DFT results

At the HSE06 level, the Sn–vacancy complex (Sn$_\text{In}$–V$_\text{P}$) in zinc-blende indium monophosphide [F$\bar{4}$3m, No. 216] (charge +1, spin 1/2, about Cs symmetry, nucleus: P with 3 In at 2.56 to 2.57 Å and 1 Sn at 2.61 Å, 4.91 Å from the atom with the most spin, mean of 2 alike) (remark: this charge is never the stable one; the isotropic part lacks core polarization) shows a ³¹P HFC A$_{xx}$ (principal value of smallest magnitude) of 107 MHz, a median-magnitude eigenvalue of A(³¹P) of 108 MHz and a strongest principal phosphorus-31 hyperfine coupling of 153 MHz. According to HSE06, Sn incorporated on the P sublattice in cubic gallium monophosphide (charge +1, spin 1, about C3v symmetry, nucleus: P with 4 Ga at 2.35 to 2.36 Å, 7.72 Å from the atom with the most spin, mean of 6 alike) (remark: the ground state is unsure; the isotropic part lacks core polarization) has a ³¹P HFC A$_{xx}$ (principal value of smallest magnitude) of 1.87 MHz, a median-magnitude eigenvalue of A(³¹P) of 2.14 MHz and a strongest principal phosphorus-31 hyperfine coupling of 15.6 MHz.